Simulation summary

| formula | symmetry | system | functional | remark | result | measured |
|---|---|---|---|---|---|---|
| CsCl-type CaCd | - | - | DFT (PBE) | - | net magnetization 0.00 μ_B/atom | - |
| KH₄ClF₄ | C2 | gap: G0W0 | the Bethe-Salpeter equation (on r2SCAN's bands) | - | lowest singlet exciton binding energy from the Bethe–Salpeter equation 1.736 eV; energy offset ΔE of the lowest optically bright exciton from the lowest singlet state 0.000 meV; splitting between the lowest singlet and the first non-dark singlet 0.000 meV; total oscillator strength density of the lowest-lying bright exciton 1.25 per nm³; oscillator strength of the first bright exciton along its strongest polarization direction 3.7 per nm³; exciton singlet–triplet splitting 338.9 meV | - |
| ReAl6 | Cmcm | - | DFT (PBE) | - | mass per unit volume 5.04 g/cc; decomposition energy (negative if stable) 7 meV per atom; cohesive energy per atom 4.26 eV atom⁻¹; density of states at the Fermi level 0.21 per eV per atom | density 5.1 g/cm³ (X-ray) |
| AgGaAl₆ | P6̄m2 | - | DFT (PBEsol) | - | bulk resistivity at room temperature 7.6 micro-ohm cm | - |
| ReOBr₂ | C2/m | - | optB86b-vdW | - | ΔEf -0.72 eV atom⁻¹ | - |
| Ga3Si5P2 | R-3m | - | PBEsol, at 300 K with vibrations | - | mean atomic volume at T = 300 K from the PBEsol functional with lattice vibrations 20.48 Å^3/atom | - |
| KLa₂GeCl₂ | P3̄m1 | - | r2SCAN+rVV10, from the Fermi surface | - | mean plasma frequency 2.76 eV | - |
| C15 LaRu₂ | Fd3̄m | - | r2SCAN meta-GGA | the magnetic order is undecided | net magnetization 0.10 μ_B/atom | - |